Simulation summary

- amorphous SiO2 with 2.1 OSiMe3 and 2.1 OH per nm², etch step (*O)3Si(OH) + HF(g) + H2O(g) → (*O)2SiF(OH) + *OH + H2O(g) (HF breaking the Si-O back bond, with H2O as the proton's relay), at the Si that starts bonded to O at 1.60, O at 1.61, O at 1.62 and O at 1.65 Å, whose 1.61 Å bond breaks, 1.45 nm² cell: r2SCAN+rVV10 (remark: one patch of a glass that a learned potential made; one site of one small amorphous model) outward dipole difference per cell, μ_final − μ_initial, between the surfaces after and before the step, with any gaseous product desorbed 0.06 e Å